tetragonal RbTa9C9 [P4/mmm, no. 123] by r2SCAN meta-GGA → shear modulus G 98 GPa, Young's modulus of elasticity 253 GPa
rhombohedral Ru5Rh7 [R-3m, no. 166] by r2SCAN meta-GGA → shear modulus G 175 GPa, Young's modulus of elasticity 441 GPa
monoclinic Th3As5S [C2/m, no. 12] by r2SCAN meta-GGA → shear modulus G 54 GPa, Young's modulus of elasticity 137 GPa
orthorhombic TmZrGa4 [Imm2, no. 44] by r2SCAN meta-GGA → shear modulus G 66 GPa, Young's modulus of elasticity 164 GPa
BiAsO3 [P21/c] by r2SCAN meta-GGA → shear modulus G 15 GPa, Young's modulus of elasticity 38 GPa
tetragonal Ba13Ta16O48 [P4/mmm, no. 123] by r2SCAN meta-GGA → shear modulus G 113 GPa, Young's modulus of elasticity 286 GPa
tetragonal MgCdZn2S4 [P-4m2, no. 115] by r2SCAN meta-GGA → shear modulus G 25 GPa, Young's modulus of elasticity 68 GPa
orthorhombic ZrFeAl [Imma, no. 74] by r2SCAN meta-GGA → shear modulus G 86 GPa, Young's modulus of elasticity 208 GPa
ZrTi2O6 [Cmc21] by r2SCAN meta-GGA → shear modulus G 41 GPa, Young's modulus of elasticity 112 GPa
MgTiO3 [P21/c] by r2SCAN meta-GGA → shear modulus G 95 GPa, Young's modulus of elasticity 241 GPa
NiAs-type NiTe by r2SCAN meta-GGA → shear modulus G 34 GPa, Young's modulus of elasticity 85 GPa
BaLa9Ge2S8 [Pmma] by r2SCAN meta-GGA → shear modulus G 41 GPa, Young's modulus of elasticity 103 GPa
Ti4Nb2AgHg [Pmmm] by r2SCAN+rVV10 → shear modulus G 73 GPa, Young's modulus of elasticity 187 GPa
Bi5O7I [Ibca] by r2SCAN+rVV10 → shear modulus G 24 GPa, Young's modulus of elasticity 57 GPa
monoclinic Na12(CN2)5 [C2/m, no. 12] by r2SCAN+rVV10 → shear modulus G 19 GPa, Young's modulus of elasticity 47 GPa
Zr2O3(TeO3) [P21] by r2SCAN meta-GGA → shear modulus G 53 GPa, Young's modulus of elasticity 131 GPa
orthorhombic ScTa2C3 [Immm, no. 71] by r2SCAN meta-GGA → shear modulus G 217 GPa, Young's modulus of elasticity 519 GPa
rhombohedral DyTm3O6 [R3, no. 146] by r2SCAN meta-GGA → shear modulus G 74 GPa, Young's modulus of elasticity 192 GPa
orthorhombic Hf2Pd4Pt9 [Cmmm, no. 65] by r2SCAN meta-GGA → shear modulus G 79 GPa, Young's modulus of elasticity 213 GPa
B2 RbI by r2SCAN+rVV10 → shear modulus G 9 GPa, Young's modulus of elasticity 23 GPa [measured: RbI (Fm-3m): shear modulus 5 GPa; RbI (NaCl structure, Fm-3m): Young's modulus 13.04 GPa (polycrystal, 298 K, Voigt-Reuss-Hill average of single-crystal constants, from single-crystal elastic constants)]
NaNi2CoO6 [P2/m] by r2SCAN+U+rVV10 → shear modulus G 48 GPa, Young's modulus of elasticity 118 GPa
Ga2AlS4 [R-3m] by r2SCAN+rVV10 → shear modulus G 23 GPa, Young's modulus of elasticity 59 GPa
TaRh6Zn5 [Cmmm] by r2SCAN meta-GGA → shear modulus G 84 GPa, Young's modulus of elasticity 222 GPa
NiGaSn [R-3m] by GGA-PBEsol → shear modulus G 39 GPa, Young's modulus of elasticity 105 GPa